With DFT-r2SCAN, we obtain for GdFeO3-type lanthanum titanium trioxide a mean absorption cross section per unit volume of a small sphere in water at wavelengths from 400 to 700 nm of 7.0 μm² per μm³.

With r2SCAN+D4, we obtain for AuSbTe4 (P-3m1) (wavelength: 633, thickness: 10) a mean absorption cross section per unit volume of a small sphere in water at wavelengths from 400 to 700 nm of 14.6 μm² per μm³, a mean absorption cross section per unit volume of a small sphere in water at wavelengths from 700 to 1350 nm of 2.1 μm² per μm³ and an imaginary part of the interband dielectric function averaged over 800–2500 nm of 79.8.